Computed values

Calculations on the vacancy–H complex (V_O–H_i) in rhombohedral LAO with PBE0 yield a binding energy Eb (energy released on pairing) for V_O^+2 + H_i^+1 ⇌ (V_O-H_i)^+3 of -0.13 eV.